Computed values

## Nb1 Ru6 Si4 W1 [I4/mmm], 2 GPa
PBEsol results
lattice constant a: 4.069 angstrom
unit-cell parameter c: 18.93 angstrom
D_calc: 10.55 g cm⁻³
avg. NN distance rNN: 2.516 angstrom
d_min(W–first shell): 2.755 angstrom
longest W–neighbour distance in the first coordination sphere: 3.243 angstrom

## ordered NiGe0.5Si0.5 [Pmn2_1]
SCAN results
ΔHf: -0.43 eV per atom

## Bi1 Na1 S2 [I4_1/amd]
r2SCAN results
remark: doubtful
static dielectric constant κ: 39.8

## GaInS2 [R3m]
r2SCAN results
B0: 23 GPa

## Br6 Mo1 [P-31m], 3 GPa
LDA results
remark: without LO-TO splitting
highest-frequency Γ mode without LO–TO splitting: 247 cm⁻¹

## ordered Mg0.5Zn0.5O [P-6m2], 4 GPa
PBEsol on HSE06 bands with spin–orbit coupling results
direction-averaged μe at 300 K: 247.3 cm²/(V s)
basal-plane component of the electron mobility tensor at 300 K: 260.9 cm²/(V s)
c-axis electron mobility at 300 K: 220.1 cm²/(V s)

## H2AsPZrO6 [P3]
SevenNet-0+D3(BJ) (machine-learned potential) results
volume per atom: 13.4 Å³/atom

## Al1 Hf1 O6 Sr2 [Fm-3m]
PET-OMAD-S (machine-learned potential) results
remark: without LO-TO splitting
highest-frequency Γ mode without LO–TO splitting: 794 cm⁻¹